Computed values

r2SCAN predicts that Mo (Im-3m) (under a constant hydrostatic pressure of 8 GPa, in shear on (112) along [-1-11], other stresses relaxed, stress and strain counted from the hydrostatic state) has a length of the most stretched Mo–Mo bond at 17.5% shear strain of 3.385 angstrom, a length of the most stretched Mo–Mo bond at 19.2% shear strain of 3.415 angstrom and a length of the most stretched Mo–Mo bond at 21% shear strain of 3.444 angstrom.